{"compound": "La3HgO", "space_group": "Pm-3m", "method": "hybrid DFT (HSE06)", "density of states within about 0.2 eV of the Fermi level [states/eV per atom]": 0.426}
{"compound": "PdCoS2", "space_group": "P-6m2", "method": "OFR2", "density of states within about 0.2 eV of the Fermi level [states/eV per atom]": 0.680, "mean Fermi velocity [10⁵ m/s]": 3.341}
{"compound": "MoTiSe4", "space_group": "Cmmm", "method": "OFR2", "density of states within about 0.2 eV of the Fermi level [states/eV per atom]": 0.762}
{"compound": "AuFe4Hf5", "space_group": "P4/mmm", "method": "SG4", "density of states within about 0.2 eV of the Fermi level [states/eV per atom]": 0.536}
{"compound": "Zr3PtNiCuAl3", "space_group": "P-6", "method": "LDA (VWN)", "density of states within about 0.2 eV of the Fermi level [states/eV per atom]": 0.548}
{"compound": "VPbGe", "space_group": "P3112", "method": "DFT (PBEsol)", "density of states within about 0.2 eV of the Fermi level [states/eV per atom]": 0.744, "spin polarisation near the Fermi level [%]": 23.52, "largest spin moment on one atom [μB]": 0.361}
{"compound": "InPd7", "space_group": "I4/mmm", "system": "at 2.5 GPa", "method": "DFT (PBEsol)", "density of states within about 0.2 eV of the Fermi level [states/eV per atom]": 1.256}
{"compound": "Pd5PtAs", "space_group": "P4/mmm", "system": "-0.75% biaxial strain in the (001) plane", "method": "DFT (PBEsol)", "density of states within about 0.2 eV of the Fermi level [states/eV per atom]": 0.704, "energy relative to the unstrained cell [meV/atom]": 1.305, "mean in-plane stress, positive in tension [GPa]": -1.742}
{"compound": "Co4Ag", "space_group": "I4/m", "method": "DFT (r2SCAN)", "density of states within about 0.2 eV of the Fermi level [states/eV per atom]": 0.784, "spin polarisation near the Fermi level [%]": -68.71, "largest spin moment on one atom [μB]": 1.887}
{"compound": "Rb4PtAs2", "space_group": "R-3m", "system": "at 6 GPa", "method": "DFT (LDA)", "density of states within about 0.2 eV of the Fermi level [states/eV per atom]": 0.824}
{"compound": "Sn2CdNa6", "space_group": "C2/m", "system": "-3% biaxial strain in the (100) plane", "method": "PBEsol+D3", "density of states within about 0.2 eV of the Fermi level [states/eV per atom]": 0.170}
{"compound": "L12 Fe3Ga", "space_group": "Pm-3m", "method": "OFR2", "density of states within about 0.2 eV of the Fermi level [states/eV per atom]": 0.450, "mean Fermi velocity [10⁵ m/s]": 2.985, "spin polarisation near the Fermi level [%]": -34.27, "largest spin moment on one atom [μB]": 2.398, "lab value": "Fe3Ga (Fm-3m): ordered moment = 2.18 μB (for Fe, 298 K, site D)"}
{"compound": "InSn2AgTe4", "space_group": "P2/m", "method": "rMS-RPBEl", "density of states within about 0.2 eV of the Fermi level [states/eV per atom]": 0.400}
{"compound": "NiAs-type TiTe", "space_group": "P63/mmc", "method": "DFT (r2SCAN)", "density of states within about 0.2 eV of the Fermi level [states/eV per atom]": 0.751, "mean Fermi velocity [10⁵ m/s]": 2.107}
{"compound": "GaCoFeV", "space_group": "F-43m", "system": "-1.6% uniaxial strain along [001]", "method": "PBEsol+SOC", "density of states within about 0.2 eV of the Fermi level [states/eV per atom]": 0.813, "largest spin moment on one atom [μB]": 0.537, "largest orbital moment on one atom, in size [μB]": 0.009}
{"compound": "CoIrMo4Si2", "space_group": "P-4m2", "method": "hybrid DFT (HSE06)", "density of states within about 0.2 eV of the Fermi level [states/eV per atom]": 0.287, "spin polarisation near the Fermi level [%]": 72.77, "largest spin moment on one atom [μB]": 1.803}
{"compound": "CoIrRu", "space_group": "P3m1", "method": "DFT (r2SCAN)", "density of states within about 0.2 eV of the Fermi level [states/eV per atom]": 0.815, "spin polarisation near the Fermi level [%]": -13.94, "largest spin moment on one atom [μB]": 2.033}
{"compound": "bcc Y", "space_group": "Im-3m", "system": "at 2 GPa", "method": "MS2", "density of states within about 0.2 eV of the Fermi level [states/eV per atom]": 2.418, "mean Fermi velocity [10⁵ m/s]": 2.788}
{"compound": "Tl3Lu", "space_group": "Pm-3m", "method": "LDA+SOC", "remark": "doubtful", "density of states within about 0.2 eV of the Fermi level [states/eV per atom]": 0.496}
{"compound": "Ga3AlPBi3", "space_group": "Pmm2", "method": "r2SCAN+SOC", "density of states within about 0.2 eV of the Fermi level [states/eV per atom]": 0.069}
{"compound": "Ir3Ru", "space_group": "Pm-3m", "method": "WC", "density of states within about 0.2 eV of the Fermi level [states/eV per atom]": 0.949}
{"compound": "Cu6Pd2Cr", "space_group": "C2/m", "method": "vdW-DF-C09", "density of states within about 0.2 eV of the Fermi level [states/eV per atom]": 0.481, "spin polarisation near the Fermi level [%]": 26.82, "largest spin moment on one atom [μB]": 3.079}
{"compound": "Zn2ZrHf5O2", "space_group": "Amm2", "system": "at 16 GPa", "method": "optB86b-vdW", "density of states within about 0.2 eV of the Fermi level [states/eV per atom]": 0.636}
{"compound": "AuAl", "space_group": "Cmmm", "method": "PBEsol+SOC", "density of states within about 0.2 eV of the Fermi level [states/eV per atom]": 0.213, "mean Fermi velocity [10⁵ m/s]": 12.25}